tetragonal Ga2AlBAs4 (P-42m) by GGA-PBEsol (remark: doubtful) → mean electronic relative permittivity 13.13, long-wavelength refractive index (mean over directions) 3.623
AsF3 (Pna21), at 1.5 GPa by PBEsol+D3 → volume 13 Å³ per atom